Calculated properties

## BaCaLa₂Ir (P4/mmm)
r2SCAN results
mean interband ε″ (800–2500 nm): 27

## Ir₅Zn₂GaB₂ (P4/mbm)
r2SCAN results
mean interband ε″ (800–2500 nm): 25

## ErCr₂Si₂ (I4/mmm)
r2SCAN results
mean interband ε″ (800–2500 nm): 20

## HfNbSi₂As₂ (P4mm)
r2SCAN results
mean interband ε″ (800–2500 nm): 19

## YPd₆Au₅ (Cmmm)
r2SCAN results
mean interband ε″ (800–2500 nm): 33

## Zr₄CrZn₃ (P4/mmm)
r2SCAN results
mean interband ε″ (800–2500 nm): 32

## BaRh6Si4 (P-6m2)
r2SCAN results
mean interband ε″ (800–2500 nm): 31

## Mg₂NbIr₂ (Cmmm)
r2SCAN results
mean interband ε″ (800–2500 nm): 25

## Tb₂Al₃Ge₄ (Cmce)
r2SCAN results
mean interband ε″ (800–2500 nm): 42

## CaYIr₂Ge₄ (Immm)
r2SCAN results
mean interband ε″ (800–2500 nm): 26

## Co2ZnC (R-3m)
r2SCAN results
mean interband ε″ (800–2500 nm): 29

## La₃In₄Ga₂ (C2/m)
r2SCAN results
mean interband ε″ (800–2500 nm): 21

## Sc₂AlSi₂ (C2/m)
r2SCAN results
mean interband ε″ (800–2500 nm): 36

## Sc₂Pt₉Sb (P4/mmm)
r2SCAN results
mean interband ε″ (800–2500 nm): 35

## Sr₂Ca₂Zn₃Si₅ (P6̄m2)
r2SCAN results
mean interband ε″ (800–2500 nm): 11

## Ba₃ZnAl₄ (Pmmn)
r2SCAN results
mean interband ε″ (800–2500 nm): 20